Q: What does GGA-PBEsol give for a (100) film of LaCoNiP2 (about 8 Å thick, with Gd for the outermost La)?
A: The DOS within ~0.2 eV of E_F is 0.648 states/eV per atom, the degree of spin polarisation around E_F is -6.81 % and the highest spin magnetic moment among all atomic sites is 6.951 μ_B.

Q: What does HISS+SOC give for InNi2Lu2 (P4/mbm) (remark: doubtful)?
A: The DOS within ~0.2 eV of E_F is 0.357 states/eV per atom.